Compound & Theory & Remark & Calculated band gap including tail states [eV] \\
\hline
non-crystalline 31.1Al$_{2}$O$_{3}$–58.1SiO$_{2}$–4.1Y$_{2}$O$_{3}$–6.8SrO (mol%) & DFT-HSE06 & a learned potential made the glass & 5.274 \\
non-crystalline 86.4SiO$_{2}$–9.7Ta$_{2}$O$_{5}$–4Y$_{2}$O$_{3}$ (mol%) & DFT-HSE06 & a learned potential made the glass & 5.527 \\
non-crystalline Si$_{0.53}$La$_{0.47}$O$_{1.636}$N$_{0.086}$ & DFT-HSE06 & a learned potential made the glass & 5.321 \\
non-crystalline 42.4Al$_{2}$O$_{3}$–48.5SiO$_{2}$–5.3Y$_{2}$O$_{3}$–3.8Sc$_{2}$O$_{3}$ (mol%) & DFT-HSE06 & a learned potential made the glass & 5.560 \\